Simulation summary

Formula; Symmetry; Case; Theory; Result
triclinic Sb2SeTe2; No. 2; arsenic on the selenium site (6-fold site), 1 out of 6; r2SCAN+D3(BJ); "a-axis lattice constant 4.171 Å; cell length b 11.03 Å; c lattice constant 11.29 Å; mean dopant–neighbour distance over the 6 closest atoms 2.939 Å; ΔV/V (per-atom volumes) -0.958 %"
tetragonal Sc5Se4; No. 87; bromine on the selenium site, 1 out of 12; DFT (r2SCAN); "a-axis lattice constant 10.54 Å; c lattice constant 3.756 Å; mean dopant–neighbour distance over the 6 closest atoms 2.841 Å; ΔV/V (per-atom volumes) -0.062 %"
tetragonal Ga4Rh3IrLa2; No. 115; -; DFT (r2SCAN); "a-axis lattice constant 4.312 Å; c lattice constant 10.12 Å"
Ti3Ru2Cu; P4/mmm; -; DFT (r2SCAN); "a-axis lattice constant 3.068 Å; c lattice constant 9.195 Å; D_calc 7.855 g cm⁻³; average nearest-neighbor distance ⟨d_NN⟩ 2.649 Å; average distance from Cu to its 8 nearest neighbors 2.660 Å"
orthorhombic ordered Ge0.625Si0.375; No. 38; lead on the germanium site (site 3 of 4), 1 out of 20; DFT (r2SCAN); "a-axis lattice constant 3.976 Å; cell length b 7.943 Å; c lattice constant 11.22 Å; mean dopant–neighbour distance over the 4 closest atoms 2.608 Å; ΔV/V (per-atom volumes) 2.073 %"
tetragonal MoFr2OCl5; No. 107; -; hybrid DFT (HSE06); "a-axis lattice constant 7.495 Å; c lattice constant 10.66 Å; D_calc 4.079 g cm⁻³; average nearest-neighbor distance ⟨d_NN⟩ 2.556 Å; separation of the closest pair of atoms 1.661 Å"
TaRu5Si4; P4/mmm; -; DFT (r2SCAN); "a-axis lattice constant 2.908 Å; c lattice constant 15.37 Å; D_calc 10.20 g cm⁻³; average nearest-neighbor distance ⟨d_NN⟩ 2.512 Å; separation of the closest pair of atoms 2.450 Å"
tetragonal Ga3CuAs2Te2; No. 115; -; DFT (r2SCAN); "a-axis lattice constant 4.121 Å; c lattice constant 11.77 Å"
trigonal InCuPd2; No. 156; lithium on the palladium site (next to 3 In and 9 Pd), Li doping level: 5.56%; DFT (r2SCAN); "a-axis lattice constant 2.938 Å; c lattice constant 8.508 Å; mean dopant–neighbour distance over the 12 closest atoms 2.877 Å; ΔV/V (per-atom volumes) 0.083 %"
Mg5Pd4Ni; P4/mmm; -; DFT (r2SCAN); "a-axis lattice constant 3.037 Å; c lattice constant 16.58 Å; D_calc 6.580 g cm⁻³; average nearest-neighbor distance ⟨d_NN⟩ 2.704 Å; separation of the closest pair of atoms 2.641 Å"
Fe3PtNi4; I4/mmm; Ga substituting for Pt, 1 in 4; DFT (PBEsol); "a-axis lattice constant 5.035 Å; c lattice constant 7.153 Å; mean dopant–neighbour distance over the 12 closest atoms 2.506 Å; ΔV/V (per-atom volumes) -0.978 %"
tetragonal Ga4Cu2VZr; No. 99; -; DFT (r2SCAN); "a-axis lattice constant 3.803 Å; D_calc 7.504 g cm⁻³; average nearest-neighbor distance ⟨d_NN⟩ 2.598 Å; average distance from Cu to its 12 nearest neighbors 2.658 Å"
SnSi3; P-4m2; -; DFT (r2SCAN); "a-axis lattice constant 4.034 Å; c lattice constant 17.28 Å"
MoPt2Si3; Pmc21; Ir substituting for Pt (10-fold site), 1 in 8; DFT (r2SCAN); "a-axis lattice constant 3.479 Å; cell length b 9.209 Å; c lattice constant 5.491 Å; mean dopant–neighbour distance over the 10 closest atoms 2.654 Å; ΔV/V (per-atom volumes) -0.369 %"
rhombohedral In5N3P2; No. 160; -; DFT (r2SCAN); "a-axis lattice constant 3.767 Å; c lattice constant 47.03 Å"
hexagonal Al5W; No. 182; chromium on the tungsten site, 1 out of 6; DFT (r2SCAN); "a-axis lattice constant 4.855 Å; c lattice constant 8.812 Å; mean dopant–neighbour distance over the 12 closest atoms 2.740 Å; ΔV/V (per-atom volumes) -0.785 %"